Calculated properties

* Al2O3(0001) (α phase, clean surface), surface Al atom (bonded to 3 O, and to F of the adsorbate; 0.3 Å above the adsorbate-free surface's top heavy atom; Al-O 1.68 to 1.78 Å, Al-adsorbate F 1.89 Å) beside intact adsorbed SF4, adsorbate coverage of 0.73 per nm²: r2SCAN ΔSCF on r2SCAN+rVV10 geometries (remark: its lab check passed, but had no case like this; partly dissociated, with a bond stretched by over 18%; its calibration, in a metal, may not carry over; at best metastable, as a reacted form is lower) Al 2p3/2 binding energy (referenced to the vacuum level of the adsorbate-free surface, calibrated to one measured line) 79.46 eV
* layered hexagonal (held flat) ZnO with In on 12.5% of the cation sites and compensating vacancies on 6.25% of the cation sites, stress-free, one quasi-random Zn39In6O48 cell: DFT (LDA) (remark: not checked against measurements) cell length a 3.403 Å, cell length c 4.482 Å
* GaP, Cd–vacancy complex (Cd_Ga–V_P), most stable geometry for each charge state: hybrid DFT (HSE06) (remark: not checked against measurements) thermodynamic transition level ε(0/-1) relative to the valence band maximum at a hydrostatic volumetric strain of -1.5% 1.542 eV, thermodynamic transition level ε(0/-1) relative to the valence band maximum at a hydrostatic volumetric strain of +1.5% 1.592 eV, E_v-referenced 0/-1 charge-state transition energy at -2% biaxial strain in the (001) plane, most favourable orientation 1.309 eV, (0/-1) charge transition level above the VBM at -1% strain under uniaxial stress along [110], most favorable defect orientation 1.491 eV, (0/-1) charge transition level above the VBM at +1% strain under uniaxial stress along [110], most favorable defect orientation 1.512 eV
* ordered Mg0.125Zn0.875Se in F-43m, cubic, Pt in an interstitial position (Pt_i), ordered alloy: DD-RSH-CAM (remark: a lower state may be missing; this method missed its lab check on levels) zero-phonon line for electron capture in charge state +1 2.25 eV, reorganization energy for electron capture by the q = +1 defect 0.29 eV, average vibrational quantum for electron capture by a centre of charge +1 26 meV, Huang–Rhys factor (lower bound) for electron capture in the +1 charge state 11.1, classical energy barrier to non-radiative electron capture by the defect in charge state +1 3.29 eV, peak photon energy emitted if electron capture by the +1 charge state is radiative 1.96 eV
* beta-Ga2O3 in C2/m, Rh on Ga's site, on the Ga site with 6 O neighbours at a mean 2.00 Å, net spin 2 μB at charge +2 and 1 μB at charge +1: DD-r2SCAN (remark: such values missed their lab check) Franck–Condon energy E_FC in final charge state +2, from the ground-state geometry of initial charge state +1 0.74 eV, Huang–Rhys factor in charge state +2, starting from the geometry of charge state +1 15, 1D effective phonon energy ħΩ, charge +2, +2/+1 CCD 41 meV, Franck–Condon energy E_FC in final charge state +1, from the ground-state geometry of initial charge state +2 0.79 eV, Huang–Rhys factor in charge state +1, starting from the geometry of charge state +2 15, 1D effective phonon energy ħΩ, charge +1, +2/+1 CCD 43 meV
* SiH2I2 adsorbed on bare GaN(10-10), coverage 1.01 per nm², intact: RPBE-D3//r2SCAN+rVV10 (remark: not checked against measurements; at best metastable, as a reacted form is lower in r2SCAN+rVV10) adsorption energy E_ads (negative = exothermic) -0.94 eV
* two GaSe-type In2SeTe layers, Se-In-In-Te (from the bottom) on Te-In-In-Se (from the bottom), AbbA BaaB stacked, registry given bottom first, anions in caps: rev-vdW-DF2 with spin-orbit coupling (remark: not checked against measurements) calculated band-gap energy 0.64 eV
* reaction Cu(dmap)2* → Cu(dmap)* + dmap* on Al-terminated θ-CuAl2(001) precovered with 2.7 C2H5 per nm², 1.83 nm² cell, dmap: 1-dimethylamino-2-propoxide: optB88-vdW//rev-vdW-DF2 (remark: the same calculation in rev-vdW-DF2 missed its lab check on clean surfaces' barriers; the saddle has no imaginary mode on a rigid slab; the surface itself rearranges; the clean surface's value is doubtful) difference in gas-referenced transition-state energy between the covered and clean surfaces (covered − clean) -0.21 eV
* vacuum-separated ZrO2 (112) slab containing 8 cation planes and constructed from the tetragonal structure (space group P42/nmc), indexed in a 3.6 × 3.6 × 5.2 Å basis, double-sided replacement of oxygen with NH, 1 per side per 37 Å² cell: r2SCAN+rVV10 (remark: not checked against measurements) relative change in interlayer spacing from the bulk value for cation layers 2 and 3 (layer 1 at the surface, mean of the two faces) 4.5 %, relative change in interlayer spacing from the bulk value for cation layers 3 and 4 (layer 1 at the surface, mean of the two faces) 1.1 %, relative change in interlayer spacing from the bulk value for cation layers 4 and 5 (layer 1 at the surface, mean of the two faces) -1.0 %
* N replacing O in the TiN(001) / a-Al2O3 / TiN(001) stack with 5.2 O atoms per nm² in excess, in a-Al2O3, 5.3 Å from the outermost atomic plane of the electrode at interface 1, coordinated by 3 Al, 8.6×10¹³ cm⁻²: hybrid DFT (HSE06) (remark: one site in one model; the defect moves or rebonds away from this site) charge state at the electrode Fermi level 2 e, Bader electron transfer from the defect to the electrode 0.75, length of the shortest bond formed by the N atom, with O 1.340 Å, Bader effective charge of the N atom (negative = electrons gained) -0.81 e
* amorphous SiO2 with 1.4 free OH per nm², reaction Si(SCH3)3* + CH3SH(g) → Si(SCH3)4* + H* (on O) at a top Si atom (originally bonded to 4 O), 1.45 nm² surface cell: r2SCAN+rVV10 (remark: not checked against measurements; a state is an ion pair, not a neutral adsorbed molecule; a state may be metastable; one patch of a glass that a learned potential made; the site is in a strained three-membered ring; the surface is metastable, as it has a lower form) ligand uptake energy (negative = exothermic) -0.09 eV
* GeSe (amorphous), reaction Ge-Ge + NH3 → Ge-NH2 + H-Ge of one molecule with one Ge-Ge bond, avg. over 3 typical bond sites: rev-vdW-DF2 on r2SCAN+rVV10 geometries (remark: barely checked against measurements; a learned potential made the glass; probably about 0.2 eV too low, to judge by coupled cluster on molecules; many such bonds gave no path; at some sites the attacked bond doesn't fully break; at some sites it includes a lasting rearrangement of the glass) barrier height ΔE‡ relative to the infinitely separated molecule and glass 2.27 eV